Re (P63/mmc), shear plane (0001), shear direction [1-100], remaining stresses zero; r²SCAN (remark: in r2SCAN the structure is unstable, or nearly so, even before it's strained); modulus of rigidity at low strain 165 GPa
TaSi2 (P6222), C40 phase, pure shear stress on the (0001) plane in the [01-10] direction; r²SCAN; modulus of rigidity at low strain 151 GPa